Simulation summary

compound & theory & offset of the lowest direct gap above the band gap computed with DD-r²SCANH [eV] \\
\hline
chalcopyrite MgSiN$_2$ & DD-r²SCANH & 0.22 \\